First-principles data

Compound & Symmetry & System & Method & Remark & Result & lab value \\
\hline
BaBi2O4(60-1) slab & C2/m & - & DFT (r2SCAN) & - & surface energy σ 0.15 J m⁻² & - \\
MgO & - & vacant O site & r2SCAN, against HSE06's band edges & - & donor ionization energy 2.63 eV; depth of the defect's deepest level from the nearer band edge 2.63 eV & - \\
Zn7Be8NiS16 & P1 & - & DFT (r2SCAN) & the magnetic order is undecided & net spin moment 0.06 Bohr magnetons per atom & - \\
cubic BaZrO3 & Pm-3m & interstitial Zn & r2SCAN, against HSE06's band edges & - & depth of the defect's deepest level from the nearer band edge 0.27 eV & - \\
α-BeSO4 & - & - & hybrid DFT (HSE06) & - & calculated direct band gap 9.20 eV; crystallographic density D_x 2.42 g/cm3; energy relative to the most stable decomposition products -208 meV atom⁻¹ & density = 2.443 g/cm³ (tetragonal, 298 K) \\
Mo3Se4(2-1-13) slab & R-3 & - & DFT (r2SCAN) & - & surface energy σ 0.40 J m⁻² & - \\
Ca2ZnGe2O7 & P-421m & (101) surface & DFT (r2SCAN) & - & E_vac − E_VBM 6.17 eV & - \\
AgAsS & Pnma & - & hybrid DFT (HSE06) & - & formation energy -0.13 eV/atom & - \\